Calculated properties

Q: What does r²SCAN give for Ga3AgLa2 in Fmmm?
A: The ħω_p (intraband, unscreened) is 2.83 eV, the lowest unscreened intraband plasma energy over electric-field directions is 2.57 eV, the lowest plasmon energy is 12.76 eV, the solar energy absorption of an opaque layer is 48 %, the visible light transmittance of a 10 nm film is 30 % and the width of the photon-energy range with hyperbolic dispersion is 0.00 eV.

Q: What does r²SCAN give for V8Ta3Zr in P3m1?
A: The ħω_p (intraband, unscreened) is 2.55 eV, the lowest unscreened intraband plasma energy over electric-field directions is 2.34 eV, the lowest plasmon energy is 20.06 eV, the solar energy absorption of an opaque layer is 36 %, the visible light transmittance of a 10 nm film is 11 % and the width of the photon-energy range with hyperbolic dispersion is 0.00 eV.

Task: estimate the r²SCAN result for AlRu5W2B2 in P4/mbm.
Answer: ħω_p (intraband, unscreened) 3.30 eV, lowest unscreened intraband plasma energy over electric-field directions 1.52 eV, lowest plasmon energy 9.91 eV, solar energy absorption of an opaque layer 45 %, visible light transmittance of a 10 nm film 15 % and width of the photon-energy range with hyperbolic dispersion 0.00 eV

Task: estimate the r2SCAN+rVV10 result for rock salt HoSb.
Answer: ħω_p (intraband, unscreened) 2.45 eV, lowest plasmon energy 15.47 eV, solar energy absorption of an opaque layer 60 %, visible light transmittance of a 10 nm film 36 % and ⟨ε_2^inter⟩ (800–2500 nm) 9.0

Q: What does r²SCAN give for In3AgTi4 in I4/mmm?
A: The ħω_p (intraband, unscreened) is 2.69 eV, the lowest unscreened intraband plasma energy over electric-field directions is 1.50 eV, the lowest plasmon energy is 13.32 eV, the solar energy absorption of an opaque layer is 46 %, the visible light transmittance of a 10 nm film is 26 % and the width of the photon-energy range with hyperbolic dispersion is 0.00 eV.

Q: What does r²SCAN give for Ca3Ga2 in C2/c?
A: The ħω_p (intraband, unscreened) is 2.71 eV, the lowest unscreened intraband plasma energy over electric-field directions is 2.48 eV, the lowest plasmon energy is 11.59 eV, the localized surface plasmon resonance quality factor −ε_1/ε_2 at 633 nm is 0.59, the solar energy absorption of an opaque layer is 42 % and the visible light transmittance of a 10 nm film is 36 %.

Q: What does r²SCAN give for Y4CuAg in P4/mmm?
A: The ħω_p (intraband, unscreened) is 2.69 eV, the lowest unscreened intraband plasma energy over electric-field directions is 1.54 eV, the lowest plasmon energy is 11.86 eV, the localized surface plasmon resonance quality factor −ε_1/ε_2 at 633 nm is 0.31, the solar energy absorption of an opaque layer is 43 % and the visible light transmittance of a 10 nm film is 36 %.

Q: What does r²SCAN give for TaTi3 in Cmcm?
A: The ħω_p (intraband, unscreened) is 4.27 eV, the lowest unscreened intraband plasma energy over electric-field directions is 3.98 eV, the lowest plasmon energy is 9.59 eV, the solar energy absorption of an opaque layer is 40 %, the visible light transmittance of a 10 nm film is 18 % and the width of the photon-energy range with hyperbolic dispersion is 0.00 eV.

Task: estimate the r2SCAN+rVV10 result for Ag3CeBr2Cl6 in C2/m.
Answer: ħω_p (intraband, unscreened) 1.28 eV, lowest unscreened intraband plasma energy over electric-field directions 1.05 eV, lowest plasmon energy 15.51 eV, solar energy absorption of an opaque layer 84 %, visible light transmittance of a 10 nm film 83 % and width of the photon-energy range with hyperbolic dispersion 0.08 eV

Q: What does r²SCAN give for GaPdMg4 in I422?
A: The ħω_p (intraband, unscreened) is 5.82 eV, the lowest unscreened intraband plasma energy over electric-field directions is 5.64 eV, the lowest plasmon energy is 12.04 eV, the localized surface plasmon resonance quality factor −ε_1/ε_2 at 633 nm is 1.1, the solar energy absorption of an opaque layer is 22 % and the visible light transmittance of a 10 nm film is 25 %.

Q: What does r²SCAN give for Ga2Ag2Sr in P4/nmm?
A: The ħω_p (intraband, unscreened) is 5.41 eV, the lowest unscreened intraband plasma energy over electric-field directions is 3.74 eV, the lowest plasmon energy is 10.32 eV, the localized surface plasmon resonance quality factor −ε_1/ε_2 at 633 nm is 1.3, the solar energy absorption of an opaque layer is 26 % and the visible light transmittance of a 10 nm film is 35 %.

Q: What does r²SCAN give for ZrCoCu in Cmcm?
A: The ħω_p (intraband, unscreened) is 4.02 eV, the lowest unscreened intraband plasma energy over electric-field directions is 3.62 eV, the lowest plasmon energy is 14.92 eV, the localized surface plasmon resonance quality factor −ε_1/ε_2 at 633 nm is 0.04, the solar energy absorption of an opaque layer is 37 % and the visible light transmittance of a 10 nm film is 16 %.